First-principles data

r²SCAN predicts that KGdCuO3 [C2/m, #12] has an average deinsertion voltage V_av (100% of K removed) of 2.69 V.